DFT results

HSE06 on r²SCAN geometries gives an O atom (bonded to 1 In, 1 Ga and 2 Zn; 3.77 Å from the defect) at an O vacancy (charge 0; the missing O was bonded to 3 In and 1 Zn; nearest metals In at 1.7 Å, Zn at 2.0 Å, In at 2.5 Å, In at 2.9 Å and In at 2.9 Å) in low-density a-InGaZnO₄ (ρ = 5.53 g/cm³) (remark: such values missed their lab check; a learned potential made the glass) an oxygen-17 quadrupolar coupling C_Q of 2.38 MHz.